Calculated properties

PBEsol run on the Σ59 (553)[1-10] symmetric tilt grain boundary in fcc Cu, pulled along its normal at 0 K with the lateral lattice held, 50-site bicrystal 2.5 Å across at its narrowest with boundaries 12 Å apart, 450 eV cutoff, strain counted from the clean bicrystal's length, tension positive (remark: not fully relaxed) finished: normal stress at 18.75% strain = 12.6 GPa, normal stress at 19.5% strain = 12.5 GPa, normal stress at 24% strain = 12.5 GPa